At the r²SCAN+rVV10 level, H₂O precursor or reactant on an unpassivated monoclinic HfO₂(-111) surface (molecular adsorbate, areal density 0.76 nm⁻²) (remark: at best metastable, as a reacted form is lower in r2SCAN+rVV10) shows a shortest O_ads–Hf_surf bond distance of 2.22 Å, a shortest O-H···O hydrogen bond length, from the adsorbate's H to the acceptor of 1.45 Å and a largest change in oxygen-hydrogen bond length on adsorption of 0.104 Å.